We ran TASK on ordered Ba0.5Sr1.5MgAs2 (#8) (uniaxial strain ∥ [001]: +0.75%) and found that its calculated band gap is 2.22 eV.
We ran LDA on ZnAlGaSe3Te (P1) and found that its volume is 24.5 Å³ per atom.
When MgTaPt6 (Cmmm) is calculated with EAM (force field), the shear modulus (Hill average) is 30.65 GPa, the Young's modulus (Hill average) is 87.27 GPa, the highest zone-centre vibration of the computed cell is 360.4 cm⁻¹, the energy of mixing from TaPt3 and MgPt3 in the I4/mmm structure is -54.53 meV/atom, the Poisson's ratio (Hill average) is 0.424 and the longitudinal speed of sound in a polycrystal is 3.582 km/s.
We ran r2SCAN on LiAsF6 (#225) and found that its density is 3.083 g/cm³, its mean distance to the nearest neighbour is 1.770 Å, its lattice constant a is 7.500 Å and its mean distance from the As site to its 6 nearest neighbours is 1.734 Å.